PET-OMat-S+D3(BJ) (machine-learned potential) gives In3GaSe2S2 [P3m1] a second-order elastic constant C44 of 9.43 GPa and a Poisson's ratio (Voigt–Reuss–Hill average) of 0.268.

SevenNet-0 (machine-learned potential) predicts that Mn2Co3Ni3 [P4mm] has a second-order elastic constant C44 of 65.52 GPa, a Poisson's ratio (Voigt–Reuss–Hill average) of 0.302, a longitudinal acoustic velocity (polycrystalline average) of 4.456 km s⁻¹, a transverse wave speed cT in a polycrystalline solid of 2.373 km s⁻¹ and a θD from the mean sound velocity of 353.0 K.

optB88-vdW gives YPb3 [Pm-3m] a second-order elastic constant C44 of 14.97 GPa, a Poisson's ratio (Voigt–Reuss–Hill average) of 0.429, a longitudinal acoustic velocity (polycrystalline average) of 2.366 km s⁻¹, a transverse wave speed cT in a polycrystalline solid of 0.833 km s⁻¹ and a θD from the mean sound velocity of 90.60 K.

PET-MAD-S 1.6 (machine-learned potential) predicts that NbSiC2 [P3m1] has a second-order elastic constant C44 of 74.53 GPa, a Poisson's ratio (Voigt–Reuss–Hill average) of 0.278, a longitudinal acoustic velocity (polycrystalline average) of 8.275 km s⁻¹, a transverse wave speed cT in a polycrystalline solid of 4.586 km s⁻¹ and a θD from the mean sound velocity of 659.4 K.

PET-OMAD-S (machine-learned potential) gives ScGaAl2N4 [P-42m] a second-order elastic constant C44 of 99.87 GPa.

PET-OMAD-S (machine-learned potential) predicts that CsKI2 [R-3m] (at 2 GPa) has a second-order elastic constant C44 of 15.70 GPa, a Poisson's ratio (Voigt–Reuss–Hill average) of 0.369, a longitudinal acoustic velocity (polycrystalline average) of 2.586 km s⁻¹, a transverse wave speed cT in a polycrystalline solid of 1.179 km s⁻¹ and a θD from the mean sound velocity of 113.3 K.

GGA-PBEsol gives In2GaN3 [P3m1] a second-order elastic constant C44 of 53.37 GPa, a Poisson's ratio (Voigt–Reuss–Hill average) of 0.313, a Vickers hardness (empirical model) of 9.470 GPa, a longitudinal acoustic velocity (polycrystalline average) of 5.863 km s⁻¹, a transverse wave speed cT in a polycrystalline solid of 3.059 km s⁻¹ and a θD from the mean sound velocity of 421.8 K.

SevenNet-l3i5 (machine-learned potential) predicts that VSiC2 [P63mc] has a second-order elastic constant C44 of 44.22 GPa, a Poisson's ratio (Voigt–Reuss–Hill average) of 0.372, a longitudinal acoustic velocity (polycrystalline average) of 9.023 km s⁻¹, a transverse wave speed cT in a polycrystalline solid of 4.076 km s⁻¹ and a θD from the mean sound velocity of 618.5 K.

PET-OMAD-S (machine-learned potential) predicts that AuAg3In [R3m] has a second-order elastic constant C44 of 39.00 GPa, a Poisson's ratio (Voigt–Reuss–Hill average) of 0.371, a longitudinal acoustic velocity (polycrystalline average) of 3.535 km s⁻¹, a transverse wave speed cT in a polycrystalline solid of 1.599 km s⁻¹ and a θD from the mean sound velocity of 205.4 K.

GGA-PBEsol predicts that Na6SbBi [P-6m2] has a second-order elastic constant C44 of 8.04 GPa, a Poisson's ratio (Voigt–Reuss–Hill average) of 0.242, a longitudinal acoustic velocity (polycrystalline average) of 3.266 km s⁻¹, a transverse wave speed cT in a polycrystalline solid of 1.906 km s⁻¹ and a θD from the mean sound velocity of 203.5 K.

GFN1-xTB (tight binding) gives CSi2 [P-3m1] (remark: doubtful: it relaxed to a cell whose proportions differ from the given one's by over 8%) a second-order elastic constant C44 of 60.64 GPa.

GGA-PBE predicts that In2GaAlSe6 [R3] has a second-order elastic constant C44 of 13.35 GPa.